Computed values

| Formula | Space group | Case | Theory | Remark | Result |
|---|---|---|---|---|---|
| 4H-Ag | P63/mmc | -1.5% biaxial strain in the (0001) plane | PBEsol | doubtful | elastic strain energy 5.716 meV/atom |
| Mg3ZnO4 | Pm-3m | (001)-plane biaxial strain: -2% | rigid-ion Morse (force field) | - | elastic strain energy 8.499 meV/atom; average in-plane stress (tensile positive) -7.623 GPa |
| MgZnO2 | R3m | +1.5% (0001) biaxial strain, out-of-plane dimension fixed | PBE+D3 | - | elastic strain energy 4.574 meV/atom; average in-plane stress (tensile positive) 4.200 GPa |
| fcc La | Fm-3m | +2% (001) biaxial strain, out-of-plane dimension fixed | r2SCAN | doubtful | elastic strain energy 4.158 meV/atom |